crystal, space group, system, theory, remark, result
the gas-phase protolysis Pt(MeCp)(CH3)(NH2)2 + NH3 → Pt(MeCp)(NH2)3 + CH4, -, -, transition-state theory with Eckart tunneling on r2SCAN-D4//ωB97X-D3(BJ), the same calculation in ωB97M-V missed its lab check on rates, "log10 k at 100 °C (high-pressure limit, k in cm³ molecule⁻¹ s⁻¹) -37.0; log10 k at 200 °C (high-pressure limit, k in cm³ molecule⁻¹ s⁻¹) -32.4; log10 k at 300 °C (high-pressure limit, k in cm³ molecule⁻¹ s⁻¹) -29.2; log10 k at 400 °C (high-pressure limit, k in cm³ molecule⁻¹ s⁻¹) -26.9"
non-crystalline Ga-Zn oxide of metal composition Ga:Zn = 1:5, -, "Ga atom (bonded to 4 O; 3.83 Å from the defect) at interstitial H (charge +1; as a hydroxyl; nearest metals Zn at 2.4 Å, Zn at 2.5 Å, Zn at 2.6 Å, Zn at 2.8 Å and Zn at 2.8 Å)", r²SCAN, "not checked against measurements; a learned potential made the glass; without the cell's charged background, about 0.2 eV higher per unit of positive charge; with the core hole its sign may differ", initial-state contribution to the Ga 1s binding energy shift from the average over Ga atoms in the defect-free film 0.06 eV; defect-induced initial-state shift in the Ga 1s binding energy of the same atom -0.01 eV
"SiH3(NMe2) adsorbed on AlN(10-10), with one F on each top Al and one H on each top N", -, "molecular adsorption, coverage 1.08 nm⁻²", ωB97M-V//r2SCAN+rVV10, not checked against measurements, "adsorption energy, negative when adsorption is favourable -0.56 eV"
initial complex formed between Nb(CH3)3Cl2 and SiCl2 in the gas phase en route to the insertion product Nb(SiCl3)(CH3)3Cl, -, spin singlet, r2SCAN-D4//ωB97X-D3(BJ), not checked against measurements, "enthalpy minus the summed enthalpies of the isolated reactants, all at 298 K -19.8 kJ/mol"
an O vacancy with added H near the interface of amorphous Al2O3 on amorphous SiO2, -, 1.2 Å into the amorphous Al2O3 from interface 2, HSE, one site in one model; shallow levels aren't counted; the passivant doesn't stay bonded at the defect; includes a wider rearrangement of the stack, energetically favored charge state with the Fermi level at the top of the valence band of amorphous Al2O3 3 e; defect charge state with the Fermi level at the conduction band edge of amorphous Al2O3 -1 e
amorphous indium gallium zinc oxide with an atomic ratio of In:Ga:Zn = 2:1:2, -, "O atom (of a hydroxyl; neighbours Zn at 2.07 Å (which has 4 O), In at 2.27 Å (6 O), In at 2.37 Å (6 O); H at 0.970 Å; 0.97 Å from the defect) at interstitial H (charge +1; as a hydroxyl; nearest metals Zn at 2.4 Å, In at 2.7 Å, In at 2.7 Å, In at 2.8 Å and Zn at 2.9 Å), convolved with a 1 eV broadening function, energies calibrated on the observed peak of ZnO", r2SCAN with a full core hole, not checked against measurements; a learned potential made the glass, O K-edge absorption cross section at the 1st of 2 peaks 1.35 Mb; peak absorption cross section at the oxygen K edge (2nd peak out of 2) 0.84 Mb
reaction Ti(N(CH3)2)2Cl* → Ti(N(CH3)2)2* + Cl* on Si/Ti-terminated Ti5Si3(0001), -, -, harmonic transition-state theory on optB88-vdW//rev-vdW-DF2, the same calculation in rev-vdW-DF2 missed its lab check on barriers; the program warned about an electronic state, "lg(k_fwd/s⁻¹) at 200 °C 7.6; lg(k_fwd/s⁻¹) at 300 °C 8.5; lg(k_fwd/s⁻¹) at 400 °C 9.2; log10 k_b (s⁻¹ per site, unit coverages) at 300 °C 5.5"
dissociation of adsorbed RhCl(PF3)2 into adsorbed Rh(PF3)2 and Cl on CO-precovered Rh(211) (7.3 CO per nm²), -, slab cell with a surface area of 1.78 nm², r2SCAN+rVV10//rev-vdW-DF2, the same calculation in rev-vdW-DF2 missed its lab check on clean surfaces' barriers; the slab's lower magnetic state isn't used, "transition-state level on the energy profile, with the gas-phase reactant as zero -3.64 eV"
wurtzite zinc oxide, P63mc, "Va_Zn-S_O complex, charge -2, Cs symmetry, further mode above the host's phonon bands: the 3rd highest of 3, largest on an O with 3 Zn as neighbours", r²SCAN, -, harmonic frequency 614 1/cm
diamond cubic silicon, Fd-3m, "F_i-Sn_Si complex, net magnetization 0 μB (q = +1), 1 μB (q = 0), metastable geometry for q = +1", HSE, it has rearranged away from the named sites; one charge is never the lowest (negative U); the pair isn't bound at some charges; such values missed their lab check, "structural relaxation energy of the q = +1 state from the atomic positions of the q = 0 state 0.14 eV; S_HR in charge state +1, from the geometry of charge state 0 12; energy of the effective phonon mode at charge +1, 1D configuration coordinate for the +1/0 transition 12 meV; energy of the effective phonon mode at charge 0, 1D configuration coordinate for the +1/0 transition 10 meV; emission bandwidth at 0 K for hole capture by a center of charge 0 0.09 eV"
"H2S/zb-ZnS(110) (one molecule per top-layer Zn, 1/3 dissociated into SH and H)", -, "band of the free S-H stretch of hydrogen-bonded SH2 bonded to Zn (one mode per cell) at the reacting site after the step S-H* + HfCl4 → S-HfCl3* + HCl, 1.2 nm² per periodic cell", rev-vdW-DF2, the product may have lower forms, average length of the stretching bonds 1.363 angstrom
Si–O bond cleavage in Si(OH)F2-OSi(OH)3 (SiO2 cluster model) by HO2⁻ in aqueous solution with the anion's O–O bond left intact, -, "explicit solvation by 3 further H2O, 1 mol dm⁻³ etchant, by an associative mechanism", ωB97M-V/C-PCM//B3LYP-D4, this method missed its lab check; the change with temperature is unreliable, log10 of the Eyring rate constant per bond (s⁻¹) at 80 °C and 1 M etchant 0.0